Simulation summary

1. cubic ordered Mg₀.₅Zn₀.₅La (Fm3̄m): optB86b-vdW formation energy from the elements -0.2 eV/atom